DFT results

ωB97M-V//ωB97X-D3(BJ) predicts that the gas-phase dissociation NFCl2⁺ → NFCl + Cl⁺ (remark: not checked against measurements) has a dissociation energy at 0 K of 4.29 eV.
ωB97M-V//ωB97X-D3(BJ) predicts that the gas-phase reaction SiH2ClI⁻ → SiH2Cl + I⁻ (remark: not checked against measurements) has a dissociation energy at 0 K of 0.97 eV.
ωB97M-V//ωB97X-D3(BJ) predicts that the gas-phase dissociation TiCl3(OPh)⁺ → TiCl2(OPh)⁺ + Cl (remark: not checked against measurements; a ground state's spin is unsure) has a dissociation energy at 0 K of 3.50 eV.
ωB97M-V//ωB97X-D3(BJ) predicts that gas-phase OH elimination from SnH3(OH)⁻ yielding SnH3⁻ (remark: not checked against measurements; the ion is at best metastable) has a dissociation energy at 0 K of 1.88 eV.
ωB97M-V//ωB97X-D3(BJ) predicts that the gas-phase dissociation VMe⁻ → V + CH3⁻ (remark: not checked against measurements; a ground state's spin is unsure) has a dissociation energy at 0 K of 2.83 eV.
ωB97M-V//ωB97X-D3(BJ) predicts that AuCl2⁺ → AuCl⁺ + Cl (gas phase) (remark: not checked against measurements; a ground state's spin is unsure) has a dissociation energy at 0 K of 1.80 eV.
ωB97M-V//ωB97X-D3(BJ) gives loss of NH2⁺ from gaseous IrF(NH2)⁺ to leave neutral IrF (remark: not checked against measurements; includes a large, rough spin-orbit shift) a dissociation energy at 0 K of 5.69 eV.
ωB97M-V//ωB97X-D3(BJ) predicts that the gas-phase release of a singly charged hydrogen cation from MoH(CO)5⁺ to form Mo(CO)5 (remark: not checked against measurements) has a dissociation energy at 0 K of 8.02 eV.
ωB97M-V//ωB97X-D3(BJ) gives the gas-phase dissociation LaCp3⁻ → LaCp2 + Cp⁻ (remark: not checked against measurements) a dissociation energy at 0 K of 2.97 eV.
ωB97M-V//ωB97X-D3(BJ) gives the gas-phase dissociation B(allyl)Me2⁺ → BMe2⁺ + allyl (remark: not checked against measurements) a dissociation energy at 0 K of 1.05 eV.
ωB97M-V//ωB97X-D3(BJ) predicts that the gas-phase dissociation GeCl2(C2H4)⁻ → GeCl2⁻ + C2H4 (remark: not checked against measurements) has a dissociation energy at 0 K of 0.16 eV.
ωB97M-V//ωB97X-D3(BJ) predicts that the gas-phase dissociation RuFCl3⁻ → RuCl3 + F⁻ (remark: not checked against measurements) has a dissociation energy at 0 K of 4.30 eV.
ωB97M-V//ωB97X-D3(BJ) predicts that the gas-phase dissociation PdCpF⁻ → PdF + Cp⁻ (remark: not checked against measurements) has a dissociation energy at 0 K of 2.42 eV.
ωB97M-V//ωB97X-D3(BJ) gives the gas-phase dissociation SeCl3⁻ → SeCl2 + Cl⁻ (remark: not checked against measurements) a dissociation energy at 0 K of 1.41 eV.
ωB97M-V//ωB97X-D3(BJ) predicts that the gas-phase dissociation AlMe(vinyl)⁻ → Al(vinyl)⁻ + CH3 (remark: not checked against measurements) has a dissociation energy at 0 K of 2.83 eV.
ωB97M-V//ωB97X-D3(BJ) predicts that the gas-phase dissociation B(NH2)2⁻ → B(NH2) + NH2⁻ (remark: not checked against measurements) has a dissociation energy at 0 K of 3.20 eV.